At the DFT (r2SCAN) level, rhombohedral CoRhCl₆ (R3̄, no. 148) (P = 12 GPa) shows a volume change of -18.70 %.

According to DFT (r2SCAN), tetragonal Mo5Si3 (I4/mcm) (at 4 GPa) has a volume change of -1.503 %.

At the r2SCAN+D3(BJ) level, triclinic C₁₈H₁₀Te₄ (P1̄, no. 2) (P = 4.5 GPa) shows a volume change of -17.75 %.

At the DFT (r2SCAN) level, rhombohedral CuSnBi (R3̄m, no. 166) (P = 1.5 GPa) shows a volume change of -2.467 %.

According to DFT (r2SCAN), trigonal TiAgAl₃ (P3m1, no. 156) (P = 5 GPa) has a volume change of -4.639 %.

At the DFT (PBEsol) level, rhombohedral CuCrTe₂ (R3̄m, no. 166) (P = 2 GPa) shows a volume change of -4.397 %.

At the hybrid DFT (HSE06) level, trigonal ordered Fr₂KI₀.₅Cl₂.₅ (P3̄m1, no. 164) (P = 6 GPa) shows a volume change of -22.78 %.

At the r2SCAN+D3(BJ) level, trigonal TeAs₂ (P3̄m1, no. 164) (P = 1 GPa) shows a volume change of -2.374 %.

At the HSE06+D3 level, hexagonal WS₂ (P6̄m2, no. 187) (P = 0.5 GPa) shows a volume change of -1.488 %.

According to DFT (PBEsol), tetragonal FeRu₄In₅ (P4/mmm, no. 123) (P = 5 GPa) has a volume change of -2.774 %.

According to DFT (PBEsol), trigonal Al₄N₂AsSb (P3m1, no. 156) (P = 5 GPa) has a volume change of -5.258 %.

At the DFT (r2SCAN) level, trigonal TiRu₂MoN₄ (P3̄m1, no. 164) (P = 3 GPa) shows a volume change of -0.995 %.

According to DFT (r2SCAN), In2Ga2PSb3 (P3m1) (at 2 GPa) has a volume change of -3.608 %.

According to DFT (PBEsol), tetragonal YCu₂AlGa (I4mm, no. 107) (P = 10 GPa) has a volume change of -7.976 %.

At the rVV10 level, triclinic C₆F₈O₄ (P1̄, no. 2) (P = 4.5 GPa) shows a volume change of -16.58 %.

At the DFT (PBEsol) level, tetragonal MgMnRu₄Ga₂ (P4/mmm, no. 123) (P = 7.5 GPa) shows a volume change of -3.265 %.